Calculated properties

SnB2MoO6 in R-3, No. 148 / AM05 / net spin moment: 0.20 μB/atom